Calculated properties

HfBr4 adsorbed on Co(0001), with a full layer of H in fcc hollows, coverage 1.19 per nm², intact / r²SCAN+rVV10 / nearest nonbonded approach of adsorbate Br to surface Co: 3.98 angstrom / maximum change in Br–Hf bond length upon adsorption: 0.003 angstrom